Simulation summary

With r²SCAN+rVV10, we obtain for amorphous La$_{0.54}$Y$_{0.24}$Al$_{0.22}$O$_{x}$N$_{y}$ (N/(N+O) = 0.39) (remark: a learned potential made the glass; this method failed its lab check; its conductivities tend to be low) a Allen-Feldman thermal conductivity (600 K) of 0.811 W/(m K).
With r²SCAN+rVV10, we obtain for amorphous Al$_{2}$O$_{3}$-HfO$_{2}$-SiO$_{2}$ (36.1 mol% Al$_{2}$O$_{3}$ and 24.5 mol% SiO$_{2}$, balance HfO$_{2}$) (remark: a learned potential made the glass; this method failed its lab check; its conductivities tend to be low) a Allen-Feldman thermal conductivity (600 K) of 1.12 W/(m K).
Calculations on amorphous Al$_{2}$O$_{3}$-BaO (48.5 mol% BaO, balance Al$_{2}$O$_{3}$) with r²SCAN+rVV10 (remark: a learned potential made the glass; this method failed its lab check; its conductivities tend to be low) yield a Allen-Feldman thermal conductivity (100 K) of 0.350 W/(m K), a Allen-Feldman thermal conductivity (150 K) of 0.489 W/(m K), a Allen-Feldman thermal conductivity (200 K) of 0.588 W/(m K), a Allen-Feldman thermal conductivity (250 K) of 0.659 W/(m K), a Allen-Feldman thermal conductivity (400 K) of 0.777 W/(m K) and a Allen-Feldman thermal conductivity (500 K) of 0.815 W/(m K).
With r²SCAN+rVV10, we obtain for amorphous Zr76Ba17Ti7 oxide (remark: a learned potential made the glass; this method failed its lab check; its conductivities tend to be low) a Allen-Feldman thermal conductivity (100 K) of 0.416 W/(m K), a Allen-Feldman thermal conductivity (150 K) of 0.583 W/(m K), a Allen-Feldman thermal conductivity (200 K) of 0.703 W/(m K), a Allen-Feldman thermal conductivity (250 K) of 0.786 W/(m K), a Allen-Feldman thermal conductivity (400 K) of 0.916 W/(m K) and a Allen-Feldman thermal conductivity (500 K) of 0.955 W/(m K).
With r²SCAN+rVV10, we obtain for amorphous Ta$_{2}$O$_{5}$-Al$_{2}$O$_{3}$-HfO$_{2}$ (31 mol% Ta$_{2}$O$_{5}$ and 24 mol% Al$_{2}$O$_{3}$, balance HfO$_{2}$) (remark: a learned potential made the glass; this method failed its lab check; its conductivities tend to be low) a Allen-Feldman thermal conductivity (600 K) of 0.898 W/(m K).
With r²SCAN+rVV10, we obtain for amorphous In$_{2}$O$_{3}$-HfO$_{2}$ (43.8 mol% HfO$_{2}$, balance In$_{2}$O$_{3}$) (remark: a learned potential made the glass; this method failed its lab check; its conductivities tend to be low) a Allen-Feldman thermal conductivity (600 K) of 0.937 W/(m K).
Calculations on amorphous PbO-doped TiO$_{2}$ (21 mol% PbO) with r²SCAN+rVV10 (remark: a learned potential made the glass; this method failed its lab check; its conductivities tend to be low) yield a Allen-Feldman thermal conductivity (600 K) of 1.08 W/(m K).
With r²SCAN+rVV10, we obtain for amorphous Bi46Al40Te14 oxide (remark: a learned potential made the glass; this method failed its lab check; its conductivities tend to be low) a Allen-Feldman thermal conductivity (100 K) of 0.279 W/(m K), a Allen-Feldman thermal conductivity (150 K) of 0.381 W/(m K), a Allen-Feldman thermal conductivity (200 K) of 0.455 W/(m K), a Allen-Feldman thermal conductivity (250 K) of 0.508 W/(m K), a Allen-Feldman thermal conductivity (400 K) of 0.592 W/(m K) and a Allen-Feldman thermal conductivity (500 K) of 0.618 W/(m K).
Calculations on amorphous Al$_{0.85}$Y$_{0.15}$O$_{1.5}$ with r²SCAN+rVV10 (remark: a learned potential made the glass; this method failed its lab check; its conductivities tend to be low) yield a Allen-Feldman thermal conductivity (100 K) of 0.506 W/(m K), a Allen-Feldman thermal conductivity (150 K) of 0.792 W/(m K), a Allen-Feldman thermal conductivity (200 K) of 1.01 W/(m K), a Allen-Feldman thermal conductivity (250 K) of 1.17 W/(m K), a Allen-Feldman thermal conductivity (400 K) of 1.44 W/(m K) and a Allen-Feldman thermal conductivity (500 K) of 1.53 W/(m K).
With r²SCAN+rVV10, we obtain for amorphous PbO-doped TiO$_{2}$ (20 mol% PbO) (remark: a learned potential made the glass; this method failed its lab check; its conductivities tend to be low) a Allen-Feldman thermal conductivity (100 K) of 0.404 W/(m K), a Allen-Feldman thermal conductivity (150 K) of 0.597 W/(m K), a Allen-Feldman thermal conductivity (200 K) of 0.738 W/(m K), a Allen-Feldman thermal conductivity (250 K) of 0.839 W/(m K), a Allen-Feldman thermal conductivity (400 K) of 1.00 W/(m K) and a Allen-Feldman thermal conductivity (500 K) of 1.05 W/(m K).
Calculations on amorphous Al$_{0.5}$Hf$_{0.5}$O$_{x}$N$_{y}$ (N/(N+O) = 0.18) with r²SCAN+rVV10 (remark: a learned potential made the glass; this method failed its lab check; its conductivities tend to be low) yield a Allen-Feldman thermal conductivity (100 K) of 0.359 W/(m K), a Allen-Feldman thermal conductivity (150 K) of 0.525 W/(m K), a Allen-Feldman thermal conductivity (200 K) of 0.659 W/(m K), a Allen-Feldman thermal conductivity (250 K) of 0.762 W/(m K), a Allen-Feldman thermal conductivity (400 K) of 0.938 W/(m K) and a Allen-Feldman thermal conductivity (500 K) of 0.996 W/(m K).
Calculations on amorphous Si$_{0.87}$Mg$_{0.13}$O$_{x}$N$_{y}$ (N/(N+O) = 0.8) with r²SCAN+rVV10 (remark: a learned potential made the glass; this method failed its lab check; its conductivities tend to be low) yield a Allen-Feldman thermal conductivity (100 K) of 0.484 W/(m K), a Allen-Feldman thermal conductivity (150 K) of 0.781 W/(m K), a Allen-Feldman thermal conductivity (200 K) of 1.01 W/(m K), a Allen-Feldman thermal conductivity (250 K) of 1.18 W/(m K), a Allen-Feldman thermal conductivity (400 K) of 1.49 W/(m K) and a Allen-Feldman thermal conductivity (500 K) of 1.59 W/(m K).
Calculations on amorphous Ge22Sb9Te45Se24 with r²SCAN+rVV10 (remark: a learned potential made the glass; this method failed its lab check; its conductivities tend to be low) yield a Allen-Feldman thermal conductivity (100 K) of 0.131 W/(m K), a Allen-Feldman thermal conductivity (150 K) of 0.136 W/(m K), a Allen-Feldman thermal conductivity (200 K) of 0.138 W/(m K), a Allen-Feldman thermal conductivity (250 K) of 0.139 W/(m K), a Allen-Feldman thermal conductivity (400 K) of 0.140 W/(m K) and a Allen-Feldman thermal conductivity (500 K) of 0.141 W/(m K).
With r²SCAN+rVV10, we obtain for amorphous Sb$_{40}$Se$_{30}$As$_{21}$Si$_{9}$ (remark: a learned potential made the glass; this method failed its lab check; its conductivities tend to be low) a Allen-Feldman thermal conductivity (100 K) of 0.134 W/(m K), a Allen-Feldman thermal conductivity (150 K) of 0.141 W/(m K), a Allen-Feldman thermal conductivity (200 K) of 0.143 W/(m K), a Allen-Feldman thermal conductivity (250 K) of 0.145 W/(m K), a Allen-Feldman thermal conductivity (400 K) of 0.146 W/(m K) and a Allen-Feldman thermal conductivity (500 K) of 0.146 W/(m K).
Calculations on amorphous Se$_{71}$Sb$_{15}$Si$_{14}$ with r²SCAN+rVV10 (remark: a learned potential made the glass; this method failed its lab check; its conductivities tend to be low) yield a Allen-Feldman thermal conductivity (100 K) of 0.119 W/(m K), a Allen-Feldman thermal conductivity (150 K) of 0.125 W/(m K), a Allen-Feldman thermal conductivity (200 K) of 0.128 W/(m K), a Allen-Feldman thermal conductivity (250 K) of 0.130 W/(m K), a Allen-Feldman thermal conductivity (400 K) of 0.131 W/(m K) and a Allen-Feldman thermal conductivity (500 K) of 0.132 W/(m K).
Calculations on amorphous Si$_{0.95}$Sr$_{0.05}$O$_{x}$N$_{y}$ (N/(N+O) = 0.93) with r²SCAN+rVV10 (remark: a learned potential made the glass; this method failed its lab check; its conductivities tend to be low) yield a Allen-Feldman thermal conductivity (600 K) of 1.66 W/(m K).
Calculations on amorphous SiO$_{2}$-BaO (34 mol% BaO, balance SiO$_{2}$) with r²SCAN+rVV10 (remark: a learned potential made the glass; this method failed its lab check; its conductivities tend to be low) yield a Allen-Feldman thermal conductivity (600 K) of 0.638 W/(m K).
Calculations on amorphous Ge13Se57S30 with r²SCAN+rVV10 (remark: a learned potential made the glass; this method failed its lab check; its conductivities tend to be low) yield a Allen-Feldman thermal conductivity (100 K) of 0.115 W/(m K), a Allen-Feldman thermal conductivity (150 K) of 0.121 W/(m K), a Allen-Feldman thermal conductivity (200 K) of 0.124 W/(m K), a Allen-Feldman thermal conductivity (250 K) of 0.125 W/(m K), a Allen-Feldman thermal conductivity (400 K) of 0.127 W/(m K) and a Allen-Feldman thermal conductivity (500 K) of 0.127 W/(m K).
With r²SCAN+rVV10, we obtain for amorphous Hf$_{0.9}$Al$_{0.05}$Si$_{0.05}$O$_{x}$N$_{y}$ (N/(N+O) = 0.5) (remark: a learned potential made the glass; this method failed its lab check; its conductivities tend to be low) a Allen-Feldman thermal conductivity (100 K) of 0.393 W/(m K), a Allen-Feldman thermal conductivity (150 K) of 0.532 W/(m K), a Allen-Feldman thermal conductivity (200 K) of 0.643 W/(m K), a Allen-Feldman thermal conductivity (250 K) of 0.728 W/(m K), a Allen-Feldman thermal conductivity (400 K) of 0.870 W/(m K) and a Allen-Feldman thermal conductivity (500 K) of 0.916 W/(m K).
With r²SCAN+rVV10, we obtain for amorphous Se$_{64}$Sb$_{22}$As$_{14}$ (remark: a learned potential made the glass; this method failed its lab check; its conductivities tend to be low) a Allen-Feldman thermal conductivity (100 K) of 0.142 W/(m K), a Allen-Feldman thermal conductivity (150 K) of 0.150 W/(m K), a Allen-Feldman thermal conductivity (200 K) of 0.153 W/(m K), a Allen-Feldman thermal conductivity (250 K) of 0.155 W/(m K), a Allen-Feldman thermal conductivity (400 K) of 0.157 W/(m K) and a Allen-Feldman thermal conductivity (500 K) of 0.157 W/(m K).
Calculations on amorphous Ta$_{2}$O$_{5}$-Ga$_{2}$O$_{3}$-Nb$_{2}$O$_{5}$ (35 mol% Ga$_{2}$O$_{3}$ and 13 mol% Nb$_{2}$O$_{5}$, balance Ta$_{2}$O$_{5}$) with r²SCAN+rVV10 (remark: a learned potential made the glass; this method failed its lab check; its conductivities tend to be low) yield a Allen-Feldman thermal conductivity (600 K) of 0.807 W/(m K).
With r²SCAN+rVV10, we obtain for amorphous B$_{0.46}$H$_{0.38}$N$_{0.16}$ (density 1.966 g/cm³) (remark: a learned potential made the glass; this method failed its lab check; its conductivities tend to be low) a Allen-Feldman thermal conductivity (100 K) of 0.381 W/(m K), a Allen-Feldman thermal conductivity (150 K) of 0.594 W/(m K), a Allen-Feldman thermal conductivity (200 K) of 0.778 W/(m K), a Allen-Feldman thermal conductivity (250 K) of 0.934 W/(m K), a Allen-Feldman thermal conductivity (400 K) of 1.25 W/(m K) and a Allen-Feldman thermal conductivity (500 K) of 1.37 W/(m K).
Calculations on amorphous Se$_{46}$Ge$_{25}$Ga$_{19}$Te$_{10}$ with r²SCAN+rVV10 (remark: a learned potential made the glass; this method failed its lab check; its conductivities tend to be low) yield a Allen-Feldman thermal conductivity (100 K) of 0.171 W/(m K), a Allen-Feldman thermal conductivity (150 K) of 0.184 W/(m K), a Allen-Feldman thermal conductivity (200 K) of 0.190 W/(m K), a Allen-Feldman thermal conductivity (250 K) of 0.193 W/(m K), a Allen-Feldman thermal conductivity (400 K) of 0.196 W/(m K) and a Allen-Feldman thermal conductivity (500 K) of 0.197 W/(m K).
Calculations on amorphous Si75Al25 oxynitride with 73% N with r²SCAN+rVV10 (remark: a learned potential made the glass; this method failed its lab check; its conductivities tend to be low) yield a Allen-Feldman thermal conductivity (100 K) of 0.503 W/(m K), a Allen-Feldman thermal conductivity (150 K) of 0.807 W/(m K), a Allen-Feldman thermal conductivity (200 K) of 1.04 W/(m K), a Allen-Feldman thermal conductivity (250 K) of 1.21 W/(m K), a Allen-Feldman thermal conductivity (400 K) of 1.51 W/(m K) and a Allen-Feldman thermal conductivity (500 K) of 1.61 W/(m K).
With r²SCAN+rVV10, we obtain for amorphous Te$_{52}$Ge$_{30}$Sb$_{18}$ (remark: a learned potential made the glass; this method failed its lab check; its conductivities tend to be low) a Allen-Feldman thermal conductivity (600 K) of 0.167 W/(m K).
With r²SCAN+rVV10, we obtain for amorphous Se$_{42}$Ge$_{30}$Te$_{28}$ (remark: a learned potential made the glass; this method failed its lab check; its conductivities tend to be low) a Allen-Feldman thermal conductivity (600 K) of 0.132 W/(m K).
With r²SCAN+rVV10, we obtain for amorphous Si$_{0.82}$Al$_{0.18}$O$_{x}$N$_{y}$ (N/(N+O) = 0.23) (remark: a learned potential made the glass; this method failed its lab check; its conductivities tend to be low) a Allen-Feldman thermal conductivity (100 K) of 0.450 W/(m K), a Allen-Feldman thermal conductivity (150 K) of 0.661 W/(m K), a Allen-Feldman thermal conductivity (200 K) of 0.813 W/(m K), a Allen-Feldman thermal conductivity (250 K) of 0.925 W/(m K), a Allen-Feldman thermal conductivity (400 K) of 1.12 W/(m K) and a Allen-Feldman thermal conductivity (500 K) of 1.20 W/(m K).
With r²SCAN+rVV10, we obtain for amorphous SiO$_{2}$-Al$_{2}$O$_{3}$-TiO$_{2}$ (17.8 mol% TiO$_{2}$ and 11.1 mol% Al$_{2}$O$_{3}$, balance SiO$_{2}$) (remark: a learned potential made the glass; this method failed its lab check; its conductivities tend to be low) a Allen-Feldman thermal conductivity (100 K) of 0.467 W/(m K), a Allen-Feldman thermal conductivity (150 K) of 0.650 W/(m K), a Allen-Feldman thermal conductivity (200 K) of 0.776 W/(m K), a Allen-Feldman thermal conductivity (250 K) of 0.868 W/(m K), a Allen-Feldman thermal conductivity (400 K) of 1.03 W/(m K) and a Allen-Feldman thermal conductivity (500 K) of 1.09 W/(m K).
Calculations on amorphous Se$_{59}$Ge$_{25}$Sb$_{16}$ with r²SCAN+rVV10 (remark: a learned potential made the glass; this method failed its lab check; its conductivities tend to be low) yield a Allen-Feldman thermal conductivity (100 K) of 0.142 W/(m K), a Allen-Feldman thermal conductivity (150 K) of 0.151 W/(m K), a Allen-Feldman thermal conductivity (200 K) of 0.155 W/(m K), a Allen-Feldman thermal conductivity (250 K) of 0.157 W/(m K), a Allen-Feldman thermal conductivity (400 K) of 0.159 W/(m K) and a Allen-Feldman thermal conductivity (500 K) of 0.160 W/(m K).
With r²SCAN+rVV10, we obtain for amorphous Al55Y40Zr5 oxide (remark: a learned potential made the glass; this method failed its lab check; its conductivities tend to be low) a Allen-Feldman thermal conductivity (600 K) of 1.20 W/(m K).
Calculations on amorphous HfO$_{2}$-TiO$_{2}$-Al$_{2}$O$_{3}$-ZrO$_{2}$ (14.7 mol% TiO$_{2}$, 6.3 mol% ZrO$_{2}$ and 4.7 mol% Al$_{2}$O$_{3}$, balance HfO$_{2}$) with r²SCAN+rVV10 (remark: a learned potential made the glass; this method failed its lab check; its conductivities tend to be low) yield a Allen-Feldman thermal conductivity (600 K) of 1.03 W/(m K).
With r²SCAN+rVV10, we obtain for amorphous Si$_{0.86}$Zr$_{0.14}$O$_{x}$N$_{y}$ (N/(N+O) = 0.56) (remark: a learned potential made the glass; this method failed its lab check; its conductivities tend to be low) a Allen-Feldman thermal conductivity (100 K) of 0.420 W/(m K), a Allen-Feldman thermal conductivity (150 K) of 0.635 W/(m K), a Allen-Feldman thermal conductivity (200 K) of 0.797 W/(m K), a Allen-Feldman thermal conductivity (250 K) of 0.919 W/(m K), a Allen-Feldman thermal conductivity (400 K) of 1.14 W/(m K) and a Allen-Feldman thermal conductivity (500 K) of 1.22 W/(m K).